First-principles data

cubic yttrium oxide (space group Ia-3), N_O–F_O complex, charge +1, spin 1/2, about C1 symmetry, nucleus: Y with 5 O at 2.21 to 2.32 Å and 1 N at 2.48 Å, 2.48 Å from the atom with the most spin; PBEsol on HSE06 geometries (remark: the isotropic part lacks core polarization); ⁸⁹Y isotropic hyperfine coupling constant -10.6 MHz; ⁸⁹Y uniaxial hyperfine constant (A∥ − a_iso)/2 -6.49 MHz